First-principles data

Task: estimate the RPBE on rescaled r²SCAN geometries result for one F atom captured by the Al monovacancy in hexagonal AlTi2N (space group P63/mmc, no. 194) (remark: not checked against measurements).
Answer: log10 of the vacancy concentration per host atom required to trap 50% of the F at 100 °C -26.5, log10 of the vacancy concentration per host atom required to trap 50% of the F at 400 °C -14.9 and log10 of the vacancy concentration per host atom required to trap 50% of the F at 800 °C -9.5

Q: What does PBEsol on rescaled r²SCAN geometries give for one F atom captured by the Si monovacancy in orthorhombic IrSi (space group Pnma, no. 62) (remark: not checked against measurements)?
A: The log10 of the vacancy concentration per host atom required to trap 50% of the F at 100 °C is -29.9, the log10 of the vacancy concentration per host atom required to trap 50% of the F at 400 °C is -17.0 and the log10 of the vacancy concentration per host atom required to trap 50% of the F at 800 °C is -11.0.

Task: estimate the PBEsol on rescaled r²SCAN geometries result for F bound to a monovacancy in cubic Au (space group Fm-3m, no. 225) (remark: not checked against measurements; it has a very soft mode at the vacancy, so its vibrations are rough).
Answer: log10 of the vacancy concentration per host atom required to trap 50% of the F at 100 °C -25.2, log10 of the vacancy concentration per host atom required to trap 50% of the F at 400 °C -14.6 and log10 of the vacancy concentration per host atom required to trap 50% of the F at 800 °C -9.7

Q: What does RPBE on rescaled r²SCAN geometries give for one F atom captured by the C monovacancy in trigonal W2C (space group P-31m, no. 162) (the lowest of the inequivalent C sites) (remark: not checked against measurements; includes the vacancy's move to another kind of site)?
A: The log10 of the vacancy concentration per host atom required to trap 50% of the F at 100 °C is -1.3, the log10 of the vacancy concentration per host atom required to trap 50% of the F at 400 °C is -0.8 and the log10 of the vacancy concentration per host atom required to trap 50% of the F at 800 °C is -0.6.